We ran optB88-vdW//r2SCAN+rVV10 on the reaction Hf(NEtMe)4 → Hf(NEtMe)3* + NEtMe* (Hf(NEtMe)4 = tetrakis(ethylmethylamido)hafnium) at a full inhibitor layer of butanethiol (bound by BuSH → C4H9S* + ½ H2; 6.1 per nm²), less one molecule per cell, on pristine W(110) (1.48 nm² cell) (remark: not checked against measurements; from a constrained structure, not a true saddle; the reference layer relaxed to a lower form) and found that its transition-state energy (relative to the separated reactants) is 6.18 eV, its activation barrier (from the adsorbed state) is 7.14 eV and its shift of the transition-state energy by the inhibitor (inhibited less uninhibited surface, each at its best site) is 8.86 eV.

When the reaction [C4H9S]* + Ru(tmm)(CO)3 → [C4H9S]Ru(tmm)(CO)2* + CO (Ru(tmm)(CO)3 = tricarbonyl(trimethylenemethane)ruthenium) at a full inhibitor layer of butanethiol (bound by BuSH + F* → C4H9S* + HF; 4.2 per nm²) on amorphous HfO2 with a surface F density of 6.7 nm⁻² (1.19 nm² cell) is calculated with r2SCAN+rVV10 (remark: an unconfirmed saddle; one patch of a glass that a learned potential made; the slab has a lower form), the reacting Ru-S distance at the transition state is 3.16 Å and the reacting Ru-C distance at the transition state is 2.91 Å.

We ran transition-state theory on optB88-vdW//r2SCAN+rVV10 on the reaction Hf(NMe2)4 → Hf(NMe2)3* + NMe2* (Hf(NMe2)4 = tetrakis(dimethylamido)hafnium) at a full inhibitor layer of butyltrihydroxysilane (bound by Si(nBu)(OH)3 → SiC4H11O3* + ½ H2; 5.4 per nm²) on bare Cu(111) (1.48 nm² cell, gas at 10 Pa) (remark: not checked against measurements; a surface atom is drawn up, over an unknown barrier; from a constrained structure, not a true saddle; its electronic state is in doubt; the final products' energy is unknown; the reference layer relaxed to a lower form; with estimated vibrations) and found that its log10 of the net rate per site in s⁻¹, ignoring competing reactions (150 °C) is -40.1, its log10 of the net rate per site in s⁻¹, ignoring competing reactions (250 °C) is -33.5 and its log10 of the net rate per site in s⁻¹, ignoring competing reactions (350 °C) is -29.0.

We ran transition-state theory on rev-vdW-DF2//r2SCAN+rVV10 on the reaction [C5H7O2]* + WF6 → F* + [C5H7O2]WF5* at a full inhibitor layer of acetylacetone (enol) (bound by Hacac → C5H7O2* + ½ H2; 3.4 per nm²), less one molecule per cell, on clean (100) surface of TiN (1.78 nm² cell, gas at 10 Pa) (remark: not checked against measurements; from a constrained structure, not a true saddle; its electronic state is in doubt; the adsorbed precursor is ionized, so this holds only at about one per cell; with estimated vibrations) and found that its log10 of the rate constant of the reaction from the adsorbed state in s⁻¹ (400 °C) is 4.3.

We ran transition-state theory on r2SCAN+rVV10 on the reaction Ru(EtCp)* + H2 → RuH* + EtCpH on amorphous MoO3 with 4.1 OH per nm² (a model of molybdenum's native oxide), carrying the product of O-H* + Ru(EtCp)(NC4H4) → O-Ru(EtCp)* + pyrrole (1.46 nm² cell, gas at 10 Pa) (remark: not checked against measurements; from a constrained structure, not a true saddle; its electronic state is in doubt; one patch of a glass that a learned potential made; the precursor's own reaction is doubtful; with estimated vibrations) and found that its log10 of the net rate per site in s⁻¹, ignoring competing reactions (150 °C) is -22.3, its log10 of the net rate per site in s⁻¹, ignoring competing reactions (250 °C) is -16.5, its log10 of the net rate per site in s⁻¹, ignoring competing reactions (350 °C) is -12.6 and its log10 of the net rate per site in s⁻¹, ignoring competing reactions (450 °C) is -9.7.

We ran transition-state theory on optB88-vdW//r2SCAN+rVV10 on the reaction C6H13S* → C6H13* + S* at a full inhibitor layer of hexanethiol (bound by HexSH → C6H13S* + ½ H2; 5.7 per nm²) on pristine Ru(0001) (1.57 nm² cell) (remark: r2SCAN+rVV10 missed its lab check on layers' densities and losses; the products may lie far above their lowest places; with estimated vibrations) and found that its log10 of the reverse rate constant in s⁻¹ (250 °C) is 9.6.

When the reaction MoCl5 → MoCl4* + Cl* at a full inhibitor layer of trimethoxy(propyl)silane (bound by Si(nPr)(OMe)3 → SiC6H15O3* + ½ H2; 1.4 per nm²), less one molecule per cell, on pristine Co(0001) (1.47 nm² cell) is calculated with r2SCAN+rVV10 (remark: an unconfirmed saddle), the reacting Mo-Cl distance at the transition state is 3.01 Å and the reacting Cl-Co distance at the transition state is 3.37 Å.

When the reaction O-[C6H15Si]* + HfCl4 → O-HfCl3* + [C6H15Si]Cl at a full inhibitor layer of (tert-butyl)(dimethylamino)dimethylsilane (bound by SiMe2(tBu)(NMe2) + H* → SiC6H15* + C2H7N; 2.1 per nm²), less one molecule per cell, on amorphous SiO2 surface with an OH density of 4.1 nm⁻² (1.45 nm² cell, gas at 10 Pa) is calculated with transition-state theory on ωB97M-V//r2SCAN+rVV10 (remark: not checked against measurements; one patch of a glass that a learned potential made; the slab has a lower form; with estimated vibrations), the log10 of the net rate per site in s⁻¹, ignoring competing reactions (150 °C) is -13.8, the log10 of the net rate per site in s⁻¹, ignoring competing reactions (250 °C) is -10.0 and the log10 of the net rate per site in s⁻¹, ignoring competing reactions (350 °C) is -8.6.

When the reaction Mo(CO)6 → Mo(CO)5* + CO on Ge(100)-(2×1), with one H on each dimer atom (1.28 nm² cell) is calculated with ωB97M-V//r2SCAN+rVV10 (remark: not checked against measurements), the reaction energy (from the separated reactants to the adsorbed products) is 0.19 eV, the reaction energy (from the separated reactants to the separated products) is 0.26 eV and the desorption energy of the gaseous product is 0.07 eV.

When the reaction [C6H13S]* + MoO2Cl2 → Cl* + [C6H13S]MoO2Cl* at a full inhibitor layer of hexanethiol (bound by HexSH → C6H13S* + ½ H2; 5.9 per nm²), less one molecule per cell, on pristine Mo(110) (1.54 nm² cell) is calculated with rev-vdW-DF2//r2SCAN+rVV10 (remark: not checked against measurements; the reference layer relaxed to a lower form; the top may be a constrained point on the way into the layer), the transition-state energy (relative to the separated reactants) is 0.43 eV.

We ran transition-state theory on optB88-vdW//r2SCAN+rVV10 (no better than guessing on published processes) on the initial uptake of bis(ethylbenzene)molybdenum with no inhibitor on bare Mo(110) vs. amorphous Al2O3 at an F density of 7.2 nm⁻² (precursor at 10 Pa) (remark: r2SCAN+rVV10 missed its lab check on sticking probabilities; first steps on ideal surfaces, not a film's selectivity; one patch of a glass that a learned potential made; the slab has a lower form; this approach missed its lab check on selectivity; uptake on Mo(110) may be too high; uptake on fluorinated Al2O3 is rough) and found that its log10 of the uptake rate on Mo(110) over that on fluorinated Al2O3 (250 °C) is 12.6 and its log10 of the uptake rate on Mo(110) over that on fluorinated Al2O3 (350 °C) is 10.9.

We ran transition-state theory on HSE06-D3(BJ)//r2SCAN+rVV10 on the reaction MoF6 → MoF6* (in which the surface's Si-Ge bond parts) on Si0.5Ge0.5(100), with OH on each dimer's Si and H on its Ge, on alternate sides of the row (1.22 nm² cell, gas at 10 Pa) (remark: r2SCAN+rVV10 missed its lab check on sticking probabilities; a spin crossing wasn't calculated; its electronic state is in doubt; one random arrangement of the alloy; other bonds change too; the path was followed in a higher electronic state; with estimated vibrations) and found that its log10 of the reverse rate constant in s⁻¹ (250 °C) is -7.9.